Calculated properties

CuNi (space group C2/m, No. 12) (under +1.2% shear between [001] and [010]) was studied in EAM (force field), where its energy relative to the unstrained cell equals 0.404 meV/atom and its shear stress equals 0.939 GPa.
NbVO4 (space group Cmmm, No. 65) (under biaxial strain of +2% in the (001) plane) was studied in MACE-MPA-0 (machine-learned potential), where its energy relative to the unstrained cell equals 7.093 meV/atom and its mean in-plane stress, positive in tension equals 4.848 GPa.
Zr3Te2S (space group R32, No. 155) (under biaxial strain of +0.8% in the (0001) plane) was studied in BLYP, where its energy relative to the unstrained cell equals 1.197 meV/atom and its mean in-plane stress, positive in tension equals 1.010 GPa.
ordered Ge0.625Si0.375 (space group P3m1, No. 156) (under biaxial strain of +1% in the (0001) plane) was studied in PBE, where its energy relative to the unstrained cell equals 2.331 meV/atom and its mean in-plane stress, positive in tension equals 1.675 GPa.
Within PBEsol, baddeleyite TiO2 (+1.6% equibiaxial strain in (001), other strain components zero) is found to have an energy relative to the unstrained cell of 6.925 meV/atom and a mean in-plane stress, positive in tension of 7.433 GPa.
Within PET-OMat-S+D3(BJ) (machine-learned potential), Sn3GeSi2N8 (space group Pm, No. 6) (+1.5% equibiaxial strain in (010), other strain components zero) is found to have an energy relative to the unstrained cell of 6.200 meV/atom and a mean in-plane stress, positive in tension of 4.783 GPa.
Within MACE-MPA-0 (machine-learned potential), boron carbide (B13C2) (under biaxial strain of +0.75% in the (10-10) plane) is found to have an energy relative to the unstrained cell of 0.954 meV/atom and a mean in-plane stress, positive in tension of 2.737 GPa.
trigonal Te (space group P3_221, No. 154) (+3.6% strain along [0001], no Poisson relaxation) was studied in r2SCAN+rVV10, where its energy relative to the unstrained cell equals 9.693 meV/atom and its uniaxial stress, positive in tension equals 2.434 GPa.
Within PET-OMat-S (machine-learned potential), ordered Hf0.25Ti0.75N (space group Cmmm, No. 65) (+3% equibiaxial strain in (100), other strain components zero) is found to have an energy relative to the unstrained cell of 32.50 meV/atom and a mean in-plane stress, positive in tension of 16.16 GPa.
An isolated sheet of ZrHf3Se7Te (biaxial strain ε_∥ = +2.4%) was studied in PET-OMat-S (machine-learned potential), where its energy relative to the unstrained cell equals 10.56 meV/atom and its mean in-plane stress, positive in tension equals 1.599 N/m.
TiZrBa2O6 (space group P4mm, No. 99) (-3% equibiaxial strain in (110), other strain components zero) was studied in PBEsol, where its energy relative to the unstrained cell equals 30.05 meV/atom and its mean in-plane stress, positive in tension equals -12.84 GPa.
ordered Si0.5Ge0.5 (space group R-3m, No. 166) ([11-20] axis strained uniaxially by +3%) was studied in PET-MAD-S 1.6 (machine-learned potential), where its energy relative to the unstrained cell equals 7.033 meV/atom and its uniaxial stress, positive in tension equals 3.506 GPa.
Ti5C2N3 (space group R-3m, No. 166) (under biaxial strain of -1% in the (0001) plane) was studied in GFN1-xTB (tight binding), where its energy relative to the unstrained cell equals 2.247 meV/atom and its mean in-plane stress, positive in tension equals -4.574 GPa.
Within PBE, GeSi2O6 (space group C222, No. 21) (under biaxial strain of +1.5% in the (001) plane) is found to have an energy relative to the unstrained cell of 2.326 meV/atom and a mean in-plane stress, positive in tension of 1.763 GPa.
Within SevenNet-l3i5+D3(BJ) (machine-learned potential), Ge2SiN4 (space group P2_1/m, No. 11) (under biaxial strain of -1.6% in the (010) plane) is found to have an energy relative to the unstrained cell of 7.931 meV/atom and a mean in-plane stress, positive in tension of -6.848 GPa.
TiGeO4 (space group Cmmm, No. 65) (under biaxial strain of +1.6% in the (001) plane) was studied in optB88-vdW, where its energy relative to the unstrained cell equals 5.451 meV/atom and its mean in-plane stress, positive in tension equals 5.142 GPa.